First-principles data

We ran PBEsol+U on Ba6Ni5O15 (R32) and found that its centre of the most intense infrared absorption band is 547 cm-1, its infrared intensity IIR of the strongest IR-active phonon is 2525 km/mol, its total infrared intensity is 14851 km/mol and its highest infrared-active longitudinal optical mode frequency is 652 cm-1.

We ran DFT-r2SCAN on AgBiS2 (R-3m) and found that its centre of the most intense infrared absorption band is 85 cm-1, its infrared intensity IIR of the strongest IR-active phonon is 2385 km/mol, its total infrared intensity is 2989 km/mol and its highest infrared-active longitudinal optical mode frequency is 235 cm-1.

We ran DFT-r2SCAN on La4O4Se2S (Amm2) and found that its centre of the most intense infrared absorption band is 290 cm-1, its infrared intensity IIR of the strongest IR-active phonon is 2435 km/mol, its total infrared intensity is 9121 km/mol and its highest infrared-active longitudinal optical mode frequency is 516 cm-1.

When Sr4VMoO8 (C2/m) is calculated with r²SCAN+U and HSE06, the centre of the most intense infrared absorption band is 380 cm-1, the infrared intensity IIR of the strongest IR-active phonon is 3201 km/mol, the total infrared intensity is 14724 km/mol and the highest infrared-active longitudinal optical mode frequency is 746 cm-1.

When SrCdB2O5 (C2/c) is calculated with DFT-r2SCAN, the centre of the most intense infrared absorption band is 1112 cm-1, the infrared intensity IIR of the strongest IR-active phonon is 1876 km/mol, the total infrared intensity is 6765 km/mol and the highest infrared-active longitudinal optical mode frequency is 1441 cm-1.

We ran r²SCAN+U and HSE06 on Cr2SnTeO8 (Cmmm) and found that its centre of the most intense infrared absorption band is 502 cm-1, its infrared intensity IIR of the strongest IR-active phonon is 3499 km/mol, its total infrared intensity is 9655 km/mol and its highest infrared-active longitudinal optical mode frequency is 800 cm-1.

We ran r²SCAN+rVV10 and r²SCAN on ScSbTe3 (Pnma) and found that its centre of the most intense infrared absorption band is 172 cm-1, its infrared intensity IIR of the strongest IR-active phonon is 471 km/mol, its total infrared intensity is 1696 km/mol and its highest infrared-active longitudinal optical mode frequency is 258 cm-1.

We ran DFT-r2SCAN on BaBiGaO4 (P2_1/m) and found that its centre of the most intense infrared absorption band is 550 cm-1, its infrared intensity IIR of the strongest IR-active phonon is 810 km/mol, its total infrared intensity is 4035 km/mol and its highest infrared-active longitudinal optical mode frequency is 715 cm-1.